1. molecular O2 at an interstitial site in a-InGaZnO4, at a site beside a void where it rests at charge 0 as a triplet O2 molecule, with O bonded to no metal, and O bonded to Zn at 2.25 Å: DFT-r2SCAN (remark: a learned potential made the glass; not checked against measurements, and a related check on crystals missed; one site in one model) transition level below conduction band (0/-2) 0.35 eV, transition level below conduction band (0/-1) 0.54 eV, transition level below conduction band (-1/-2) 0.16 eV